Relaxed structures from a DFT study of the etch step (*O)2SiF2 + HF(g) → (*O)SiF3 + *OH (HF breaking the Si-O back bond, with a neighbouring group of the surface as the proton's relay; once the site has reacted with 1 HF) on α-quartz SiO2(10-10) with 7.6 vicinal silanols per nm²

They can include metastable forms, forms that only their symmetry keeps from distorting, and reference structures, such as a clean host or a free molecule. Many lattices were held, and may come from another functional. Learned potentials proposed many of the starting structures, and made any amorphous part.

A slab (3 F, 21 H, 69 O and 30 Si atoms), relaxed in r2SCAN+rVV10 with the first 50 atoms held:
123
Lattice="11.1211 0 0 0.9374 11.7659 0 0 0 25" pbc="T T F"
O 2.27 1.44 6
O 9.13 3.794 6
O 4.869 6.147 6
O 11.729 8.5 6
O 7.468 10.853 6
H 9.507 0.821 6.15
H 1.326 1.627 6.058
H 5.245 3.174 6.15
H 8.186 3.98 6.058
H 0.985 5.527 6.15
H 3.925 6.333 6.058
H 7.845 7.88 6.15
H 10.785 8.686 6.058
H 3.584 10.234 6.15
H 6.524 11.04 6.058
O 10.154 1.363 6.607
O 5.893 3.716 6.607
O 1.633 6.069 6.607
O 8.493 8.422 6.607
O 4.232 10.776 6.607
Si 2.844 0.477 7.166
Si 9.704 2.83 7.166
Si 5.443 5.183 7.166
Si 1.182 7.536 7.166
Si 8.042 9.889 7.166
O 4.239 1.069 7.729
O 11.099 3.422 7.729
O 6.838 5.776 7.729
O 2.577 8.129 7.729
O 9.437 10.482 7.729
O 1.736 0.404 8.335
O 8.596 2.757 8.335
O 4.335 5.111 8.335
O 11.195 7.464 8.335
O 6.935 9.817 8.335
O 6.589 1.14 8.897
O 2.328 3.493 8.897
O 9.188 5.846 8.897
O 4.928 8.199 8.897
O 11.788 10.553 8.897
Si 5.005 1.33 9.123
Si 0.744 3.684 9.123
Si 7.604 6.037 9.123
Si 3.343 8.39 9.123
Si 10.203 10.743 9.123
Si 8.002 1.723 9.425
Si 3.741 4.076 9.425
Si 10.601 6.429 9.425
Si 6.34 8.782 9.425
Si 2.079 11.135 9.425
O 9.008 0.483 9.653
O 4.742 2.833 9.655
O 0.484 5.189 9.651
O 7.343 7.542 9.654
O 3.084 9.897 9.658
O 4.46 0.269 10.209
O 11.317 2.633 10.222
O 7.073 4.988 10.226
O 2.796 7.352 10.232
O 9.613 9.689 10.196
O 0.928 0.144 10.821
O 7.808 2.5 10.822
O 3.59 4.885 10.813
O 10.399 7.219 10.813
O 6.086 9.553 10.819
Si 0.674 1.636 11.398
Si 7.526 3.984 11.403
Si 3.207 6.339 11.417
Si 10.008 8.68 11.389
Si 5.816 11.033 11.4
O 2.068 2.178 12.017
O 8.885 4.52 12.101
O 7.182 11.547 12.093
O 4.491 6.95 12.211
O 11.282 9.29 12.163
O 6.297 3.901 12.444
O 1.932 6.149 12.382
O 8.723 8.512 12.356
O 10.629 1.567 12.51
O 4.576 10.971 12.455
H 3.174 9.75 12.807
O 9.592 11.653 13.118
O 4.393 2.261 13.291
O 2.579 9.156 13.3
Si 7.096 0.177 13.393
Si 2.789 2.483 13.437
O 11.192 4.606 13.443
O 6.871 6.894 13.369
H 4.746 11.27 13.357
Si 9.605 4.862 13.512
Si 1.03 9.556 13.497
Si 10.042 0.571 13.648
Si 5.828 2.922 13.646
Si 5.292 7.137 13.592
Si 8.314 7.601 13.634
Si 1.544 5.244 13.672
O 6.906 1.722 13.795
O 2.599 4.036 13.836
O 9.395 6.426 13.851
O 0.926 11.134 13.885
O 5.178 8.653 14.19
H 1.723 0.742 14.481
O 2.202 1.565 14.621
O 7.452 11.029 14.641
O 9.007 3.924 14.706
O 4.737 6.119 14.744
O 11.636 8.599 14.718
H 8.028 9.393 14.936
O 9.827 1.326 15.045
H 9.569 2.268 15.024
O 5.937 3.723 15.046
H 8.071 4 14.955
O 1.759 6.135 15.008
H 3.789 6.157 14.982
H 1.348 7.024 15.03
O 8.417 8.497 14.975
H 10.701 8.612 14.972
H 5.473 4.587 15.083
F 4.24 10.815 15.244
Si 4.653 9.321 15.536
H 7.446 11.466 15.5
F 3.434 8.571 16.172
F 5.788 9.391 16.618

A slab (3 F, 21 H, 69 O and 30 Si atoms), relaxed in r2SCAN+rVV10 with the first 50 atoms held:
123
Lattice="11.1211 0 0 0.9374 11.7659 0 0 0 25" pbc="T T F"
O 2.27 1.44 6
O 9.13 3.794 6
O 4.869 6.147 6
O 11.729 8.5 6
O 7.468 10.853 6
H 9.507 0.821 6.15
H 1.326 1.627 6.058
H 5.245 3.174 6.15
H 8.186 3.98 6.058
H 0.985 5.527 6.15
H 3.925 6.333 6.058
H 7.845 7.88 6.15
H 10.785 8.686 6.058
H 3.584 10.234 6.15
H 6.524 11.04 6.058
O 10.154 1.363 6.607
O 5.893 3.716 6.607
O 1.633 6.069 6.607
O 8.493 8.422 6.607
O 4.232 10.776 6.607
Si 2.844 0.477 7.166
Si 9.704 2.83 7.166
Si 5.443 5.183 7.166
Si 1.182 7.536 7.166
Si 8.042 9.889 7.166
O 4.239 1.069 7.729
O 11.099 3.422 7.729
O 6.838 5.776 7.729
O 2.577 8.129 7.729
O 9.437 10.482 7.729
O 1.736 0.404 8.335
O 8.596 2.757 8.335
O 4.335 5.111 8.335
O 11.195 7.464 8.335
O 6.935 9.817 8.335
O 6.589 1.14 8.897
O 2.328 3.493 8.897
O 9.188 5.846 8.897
O 4.928 8.199 8.897
O 11.788 10.553 8.897
Si 5.005 1.33 9.123
Si 0.744 3.684 9.123
Si 7.604 6.037 9.123
Si 3.343 8.39 9.123
Si 10.203 10.743 9.123
Si 8.002 1.723 9.425
Si 3.741 4.076 9.425
Si 10.601 6.429 9.425
Si 6.34 8.782 9.425
Si 2.079 11.135 9.425
O 9.009 0.484 9.651
O 4.745 2.835 9.652
O 0.485 5.189 9.651
O 7.341 7.541 9.652
O 3.083 9.895 9.659
O 4.441 0.283 10.22
O 11.324 2.629 10.225
O 7.072 4.988 10.223
O 2.79 7.354 10.232
O 9.603 9.687 10.186
O 0.936 0.139 10.825
O 7.807 2.503 10.822
O 3.6 4.891 10.813
O 10.39 7.219 10.812
O 6.126 9.558 10.818
Si 0.698 1.636 11.404
Si 7.537 3.99 11.398
Si 3.197 6.339 11.416
Si 9.979 8.676 11.382
Si 5.852 11.047 11.386
O 2.104 2.187 11.984
O 7.239 11.579 12.028
O 8.9 4.531 12.086
O 4.466 6.973 12.223
O 11.232 9.288 12.18
O 8.682 8.507 12.333
O 1.921 6.139 12.377
O 10.678 1.566 12.54
O 6.321 3.934 12.454
O 4.661 10.959 12.495
H 3.008 9.748 12.681
O 9.609 11.7 13.103
H 4.882 10.317 13.188
O 4.412 2.295 13.255
O 2.523 9.161 13.283
Si 7.111 0.206 13.357
Si 2.811 2.479 13.417
O 6.825 6.968 13.421
O 11.172 4.633 13.464
Si 9.585 4.878 13.513
Si 0.968 9.543 13.522
Si 5.837 2.945 13.641
Si 5.243 7.175 13.613
Si 8.296 7.632 13.641
Si 10.061 0.586 13.677
Si 1.536 5.24 13.672
O 6.904 1.74 13.796
O 2.574 4.022 13.834
O 9.35 6.437 13.854
O 11.991 11.1 13.942
O 5.077 8.711 14.204
H 2.304 0.62 14.597
O 2.185 1.574 14.592
O 7.459 11.036 14.59
O 8.979 3.937 14.699
O 11.607 8.554 14.73
O 4.695 6.17 14.773
H 8.077 9.45 14.914
H 9.555 2.286 15.035
O 5.928 3.744 15.045
H 8.045 4.018 14.953
O 1.781 6.134 15.004
H 3.737 6.177 14.988
H 1.35 7.013 15.039
O 8.451 8.546 14.965
H 10.679 8.579 15.01
O 9.813 1.345 15.065
H 5.457 4.601 15.09
F 4.109 10.759 15.428
H 7.4 11.491 15.437
Si 4.546 9.259 15.616
F 3.339 8.445 16.187
F 5.697 9.253 16.679

A slab (3 F, 21 H, 69 O and 30 Si atoms), relaxed in r2SCAN+rVV10 with the first 50 atoms held:
123
Lattice="11.1211 0 0 0.9374 11.7659 0 0 0 25" pbc="T T F"
O 2.27 1.44 6
O 9.13 3.794 6
O 4.869 6.147 6
O 11.729 8.5 6
O 7.468 10.853 6
H 9.507 0.821 6.15
H 1.326 1.627 6.058
H 5.245 3.174 6.15
H 8.186 3.98 6.058
H 0.985 5.527 6.15
H 3.925 6.333 6.058
H 7.845 7.88 6.15
H 10.785 8.686 6.058
H 3.584 10.234 6.15
H 6.524 11.04 6.058
O 10.154 1.363 6.607
O 5.893 3.716 6.607
O 1.633 6.069 6.607
O 8.493 8.422 6.607
O 4.232 10.776 6.607
Si 2.844 0.477 7.166
Si 9.704 2.83 7.166
Si 5.443 5.183 7.166
Si 1.182 7.536 7.166
Si 8.042 9.889 7.166
O 4.239 1.069 7.729
O 11.099 3.422 7.729
O 6.838 5.776 7.729
O 2.577 8.129 7.729
O 9.437 10.482 7.729
O 1.736 0.404 8.335
O 8.596 2.757 8.335
O 4.335 5.111 8.335
O 11.195 7.464 8.335
O 6.935 9.817 8.335
O 6.589 1.14 8.897
O 2.328 3.493 8.897
O 9.188 5.846 8.897
O 4.928 8.199 8.897
O 11.788 10.553 8.897
Si 5.005 1.33 9.123
Si 0.744 3.684 9.123
Si 7.604 6.037 9.123
Si 3.343 8.39 9.123
Si 10.203 10.743 9.123
Si 8.002 1.723 9.425
Si 3.741 4.076 9.425
Si 10.601 6.429 9.425
Si 6.34 8.782 9.425
Si 2.079 11.135 9.425
O 9.008 0.483 9.654
O 4.743 2.834 9.653
O 0.485 5.189 9.652
O 7.342 7.542 9.655
O 3.083 9.896 9.654
O 4.468 0.279 10.223
O 11.303 2.627 10.209
O 7.071 4.987 10.226
O 2.793 7.349 10.228
O 9.613 9.689 10.196
O 0.951 0.15 10.82
O 7.805 2.498 10.823
O 3.59 4.884 10.815
O 10.39 7.213 10.814
O 6.088 9.556 10.82
Si 0.676 1.641 11.386
Si 7.533 3.985 11.399
Si 3.209 6.342 11.414
Si 10.004 8.674 11.387
Si 5.808 11.03 11.413
O 2.049 2.24 12
O 8.901 4.523 12.08
O 7.169 11.551 12.119
O 4.494 6.953 12.203
O 11.282 9.271 12.158
O 1.932 6.153 12.38
O 8.72 8.51 12.357
O 10.628 1.545 12.491
O 6.324 3.908 12.462
O 4.562 10.912 12.452
H 3.183 9.714 12.855
O 4.392 2.283 13.237
H 4.521 11.478 13.233
O 9.577 11.691 13.176
O 2.568 9.111 13.314
Si 7.071 0.178 13.428
Si 2.799 2.518 13.409
O 11.192 4.604 13.44
O 6.869 6.886 13.367
Si 9.605 4.861 13.498
Si 1.024 9.526 13.501
Si 10.067 0.557 13.647
Si 5.82 2.932 13.649
Si 5.291 7.141 13.588
Si 8.31 7.597 13.633
Si 1.534 5.264 13.674
O 6.872 1.719 13.841
O 9.389 6.419 13.85
O 2.581 4.049 13.859
O 0.901 11.094 13.885
O 5.187 8.65 14.191
O 2.339 1.452 14.53
O 9.008 3.904 14.681
O 4.725 6.118 14.731
O 11.61 8.57 14.716
O 7.451 11.012 14.669
H 1.441 1.414 14.877
H 8.079 3.992 14.949
O 10.004 1.366 15.04
H 9.644 2.276 15.01
O 1.733 6.149 15.012
H 3.784 6.185 14.989
H 1.316 7.037 15.033
O 8.421 8.486 14.977
H 10.674 8.596 14.967
H 8.025 9.38 14.952
O 5.886 3.728 15.052
H 5.433 4.599 15.076
F 4.244 10.792 15.306
H 7.383 11.449 15.525
Si 4.684 9.308 15.552
F 3.493 8.52 16.201
F 5.846 9.362 16.611

A slab (3 F, 21 H, 69 O and 30 Si atoms), relaxed in r2SCAN+rVV10 with the first 50 atoms held:
123
Lattice="11.1211 0 0 0.9374 11.7659 0 0 0 25" pbc="T T F"
O 2.27 1.44 6
O 9.13 3.794 6
O 4.869 6.147 6
O 11.729 8.5 6
O 7.468 10.853 6
H 9.507 0.821 6.15
H 1.326 1.627 6.058
H 5.245 3.174 6.15
H 8.186 3.98 6.058
H 0.985 5.527 6.15
H 3.925 6.333 6.058
H 7.845 7.88 6.15
H 10.785 8.686 6.058
H 3.584 10.234 6.15
H 6.524 11.04 6.058
O 10.154 1.363 6.607
O 5.893 3.716 6.607
O 1.633 6.069 6.607
O 8.493 8.422 6.607
O 4.232 10.776 6.607
Si 2.844 0.477 7.166
Si 9.704 2.83 7.166
Si 5.443 5.183 7.166
Si 1.182 7.536 7.166
Si 8.042 9.889 7.166
O 4.239 1.069 7.729
O 11.099 3.422 7.729
O 6.838 5.776 7.729
O 2.577 8.129 7.729
O 9.437 10.482 7.729
O 1.736 0.404 8.335
O 8.596 2.757 8.335
O 4.335 5.111 8.335
O 11.195 7.464 8.335
O 6.935 9.817 8.335
O 6.589 1.14 8.897
O 2.328 3.493 8.897
O 9.188 5.846 8.897
O 4.928 8.199 8.897
O 11.788 10.553 8.897
Si 5.005 1.33 9.123
Si 0.744 3.684 9.123
Si 7.604 6.037 9.123
Si 3.343 8.39 9.123
Si 10.203 10.743 9.123
Si 8.002 1.723 9.425
Si 3.741 4.076 9.425
Si 10.601 6.429 9.425
Si 6.34 8.782 9.425
Si 2.079 11.135 9.425
O 3.086 9.899 9.648
O 9.012 0.486 9.651
O 4.74 2.833 9.657
O 0.481 5.187 9.651
O 7.344 7.543 9.65
O 4.468 0.282 10.222
O 0.233 2.639 10.245
O 7.053 4.988 10.223
O 2.783 7.351 10.218
O 9.606 9.691 10.193
O 0.964 0.144 10.828
O 7.796 2.498 10.819
O 3.563 4.886 10.813
O 10.381 7.213 10.812
O 6.107 9.546 10.828
Si 0.653 1.622 11.422
Si 7.471 3.972 11.403
Si 3.175 6.343 11.412
Si 9.99 8.673 11.386
Si 5.79 11.017 11.405
O 8.81 4.519 12.128
O 2.026 2.087 12.156
O 4.452 6.952 12.213
O 11.267 9.276 12.154
O 7.127 11.531 12.157
O 1.871 6.187 12.347
H 3.918 11.711 12.325
O 10.538 1.524 12.444
O 6.221 3.848 12.416
O 8.707 8.508 12.353
O 4.484 10.929 12.377
H 3.17 9.687 12.914
O 9.528 11.686 13.243
O 2.527 9.093 13.344
O 4.318 2.287 13.425
O 11.138 4.615 13.416
O 6.829 6.925 13.367
Si 7.015 0.174 13.473
Si 9.55 4.865 13.523
Si 0.988 9.537 13.509
Si 2.726 2.541 13.561
Si 1.469 5.308 13.646
Si 5.251 7.18 13.592
Si 8.279 7.615 13.638
Si 10.031 0.562 13.65
Si 5.777 2.94 13.685
O 2.546 4.121 13.801
O 6.826 1.722 13.865
O 9.342 6.425 13.868
O 0.888 11.114 13.858
O 5.134 8.703 14.157
O 8.983 3.913 14.724
O 11.538 8.609 14.727
O 7.406 11.009 14.712
O 2.175 1.659 14.787
O 4.709 6.162 14.75
O 10.041 1.404 15.026
H 1.241 1.636 15.03
H 9.643 2.3 15.01
O 5.957 3.803 15.041
H 8.046 3.981 14.98
O 1.645 6.186 14.989
H 3.771 6.217 15.013
H 1.222 7.071 15.026
O 8.403 8.509 14.977
H 10.598 8.648 14.966
H 7.99 9.398 14.977
H 5.487 4.665 15.075
F 4.085 10.826 15.274
Si 4.598 9.371 15.509
H 7.204 11.449 15.544
F 3.458 8.518 16.172
F 5.768 9.472 16.56

A slab (3 F, 21 H, 69 O and 30 Si atoms), relaxed in r2SCAN+rVV10 with the first 50 atoms held:
123
Lattice="11.1211 0 0 0.9374 11.7659 0 0 0 25" pbc="T T F"
O 2.27 1.44 6
O 9.13 3.794 6
O 4.869 6.147 6
O 11.729 8.5 6
O 7.468 10.853 6
H 1.326 1.627 6.058
H 8.186 3.98 6.058
H 3.925 6.333 6.058
H 10.785 8.686 6.058
H 6.524 11.04 6.058
H 9.506 0.821 6.15
H 5.246 3.174 6.15
H 0.985 5.527 6.15
H 7.845 7.88 6.15
H 3.584 10.234 6.15
O 10.154 1.363 6.607
O 5.894 3.716 6.607
O 1.632 6.069 6.607
O 8.493 8.422 6.607
O 4.232 10.776 6.607
Si 2.844 0.477 7.166
Si 9.704 2.83 7.166
Si 5.443 5.183 7.166
Si 1.182 7.536 7.166
Si 8.042 9.89 7.166
O 4.239 1.069 7.729
O 11.099 3.422 7.729
O 6.838 5.776 7.729
O 2.577 8.129 7.729
O 9.437 10.482 7.729
O 1.736 0.404 8.334
O 8.596 2.757 8.334
O 4.335 5.11 8.334
O 11.196 7.464 8.334
O 6.935 9.817 8.334
O 6.589 1.14 8.897
O 2.328 3.493 8.897
O 9.188 5.846 8.897
O 4.928 8.199 8.897
O 11.788 10.552 8.897
Si 5.005 1.33 9.123
Si 0.744 3.684 9.123
Si 7.604 6.037 9.123
Si 3.343 8.39 9.123
Si 10.203 10.743 9.123
Si 8.002 1.723 9.425
Si 3.741 4.076 9.425
Si 10.601 6.429 9.425
Si 6.34 8.782 9.425
Si 2.079 11.135 9.425
O 9.014 0.486 9.649
O 4.739 2.832 9.656
O 0.482 5.187 9.653
O 7.344 7.543 9.652
O 3.087 9.9 9.653
O 4.472 0.277 10.22
O 11.326 2.622 10.222
O 7.062 4.984 10.217
O 2.783 7.356 10.227
O 9.618 9.69 10.197
O 0.999 0.146 10.841
O 7.798 2.497 10.82
O 3.584 4.892 10.81
O 10.382 7.212 10.811
O 6.092 9.544 10.824
Si 0.665 1.643 11.419
Si 7.512 3.982 11.397
Si 3.189 6.344 11.417
Si 10 8.673 11.39
Si 5.727 11.001 11.414
H 3.636 11.435 11.875
O 2.055 2.17 12.055
O 8.872 4.524 12.087
O 4.461 6.974 12.212
O 11.286 9.252 12.162
O 4.355 10.942 12.305
O 7.002 11.466 12.273
O 6.285 3.904 12.436
O 1.905 6.155 12.37
O 8.711 8.518 12.352
O 10.596 1.531 12.491
H 3.145 9.67 12.962
O 9.516 11.67 13.048
O 4.368 2.297 13.295
O 11.158 4.621 13.435
O 6.832 6.946 13.378
O 2.507 9.101 13.431
Si 7.04 0.168 13.456
Si 2.774 2.513 13.479
Si 9.571 4.87 13.507
Si 0.954 9.521 13.549
Si 9.974 0.549 13.628
Si 5.807 2.94 13.649
Si 5.254 7.197 13.595
Si 8.29 7.622 13.636
Si 1.503 5.272 13.671
O 6.861 1.727 13.809
O 2.557 4.066 13.844
O 9.348 6.428 13.849
O 11.938 11.093 13.899
O 5.135 8.729 14.156
O 2.136 1.637 14.665
O 8.965 3.927 14.693
O 11.503 8.569 14.746
H 2.353 0.706 14.778
O 4.706 6.186 14.756
O 7.551 11.055 14.783
O 9.708 1.31 15.012
H 9.473 2.258 14.984
O 5.921 3.767 15.035
H 8.033 4.023 14.953
O 1.702 6.166 15.004
H 3.761 6.23 15.003
H 1.255 7.037 15.043
O 8.426 8.511 14.978
H 10.564 8.603 14.99
H 8.046 9.416 14.971
H 5.455 4.628 15.069
F 4.12 10.857 15.275
Si 4.616 9.383 15.518
H 7.661 11.497 15.632
F 3.457 8.57 16.19
F 5.78 9.483 16.567
